Calculated properties

r²SCAN run on SnSe2 (110) (space group Fdd2) (remark: on (110), next to Se) finished: barrier to splitting gaseous H2 in r2SCAN = 0.98 eV, transition-state energy for splitting H2 in r2SCAN = 0.98 eV, energy of H2's fragments side by side in r2SCAN = -0.01 eV
r²SCAN run on Sc2TaSn2N2 (0001) (space group P-6m2) (remark: on (0001), next to Sn) finished: barrier to splitting gaseous H2 in r2SCAN = 0.97 eV, transition-state energy for splitting H2 in r2SCAN = 0.97 eV, energy of H2's fragments side by side in r2SCAN = 0.38 eV
r²SCAN run on ZrBr2 (space group P-1), (100) surface (remark: on (100), next to Zr) finished: barrier to splitting gaseous H2 in r2SCAN = 1.44 eV, energy of H2's fragments side by side in r2SCAN = -0.13 eV
r²SCAN run on Sc2Pt2SnTe (space group P-4m2), (112) surface (remark: on (112), with the saddle 0.21 eV below the gas) finished: barrier to splitting gaseous H2 in r2SCAN = 0 eV
r²SCAN run on CuPd7S8 (121) (space group P-4) (remark: on the second side of (121), next to Pd and S) finished: barrier to splitting gaseous H2 in r2SCAN = 0.05 eV, barrier to splitting adsorbed H2 in r2SCAN = 0.49 eV, transition-state energy for splitting H2 in r2SCAN = 0.05 eV, energy of H2's fragments side by side in r2SCAN = -0.08 eV
r²SCAN run on Mg3Cu2 (101) (space group P42/mnm) (remark: on (101), next to Cu) finished: barrier to splitting gaseous H2 in r2SCAN = 0.33 eV, transition-state energy for splitting H2 in r2SCAN = 0.33 eV, energy of H2's fragments side by side in r2SCAN = -0.71 eV
r²SCAN run on MnFe2Ge3 (001) (space group Cmmm) (remark: on the MnFe2Ge side of (001), next to Mn) finished: barrier to splitting gaseous H2 in r2SCAN = 0.03 eV, transition-state energy for splitting H2 in r2SCAN = 0.03 eV
r²SCAN run on cubic BaZrO3 (110) (space group Pm-3m) (remark: on (110), nearest to O) finished: barrier to splitting gaseous H2 in r2SCAN = 0.08 eV, barrier to splitting adsorbed H2 in r2SCAN = 0.24 eV, transition-state energy for splitting H2 in r2SCAN = 0.08 eV